First-principles data

- α-quartz SiO2(0001) with 9.7 geminal silanols per nm², recoil ejection of OH from the surface, one run with OH recoiling as a unit at an initial 8.136 eV along the outward normal, bound to the surface by 1 O–Si bond, its O starting 0.01 Å below the uppermost atom, 1.44 nm² supercell at 0 K: r2SCAN molecular dynamics highest force resisting detachment of OH from the surface 4.21 eV/Å, vertical displacement of OH at maximum force 0.71 Å, OH desorption angle, measured from the normal as it comes clear 33 degrees, in-plane centre-of-mass kinetic energy of the OH group as it comes free 0.30 eV, kinetic energy of OH in its center-of-mass frame as it clears the surface 0.00 eV, substrate kinetic energy as OH escapes from the surface 0.46 eV